Calculated properties

PbTi(PO₄)₂ (C2/c) by DFT-r2SCAN -> me* along b 1.8 m_0, electron effective mass at 5° from the normal to the bc plane 7.4 m_0